Simulation summary

| Crystal | Symmetry | Method | Electronic DOS in a window of about ±0.4 eV centered on the Fermi energy [states/eV per atom] |
|---|---|---|---|
| rhombohedral NbSi6C7 | R3m | DFT-PBE | 0.173 |